Simulation summary

* a-InZnO (In:Zn = 1:5), Zn atom (bonded to 4 O at 1.87 to 2.01 Å), no defects, quench #1: LAK on r2SCAN geometries (remark: such values missed their lab check; a learned potential made the glass) ⁶⁷Zn quadrupolar coupling constant C_Q -19.7 MHz